DFT results

4H-SiC, substitutional antimony impurity at the carbon site, 4H, hex. C site, net charge +1, 1E+20 defects/cc, excl. free-carrier scattering, orientation avg. by HSE06 (partly with r²SCAN force constants) + T-matrix and Boltzmann transport (remark: the same calculation in r2SCAN missed its lab check on dopants that give free carriers; from a small supercell, whose images affect the defect strongly) -> lattice thermal conductivity at 300 K with defect scattering from the mass difference only 162 W m-1 K-1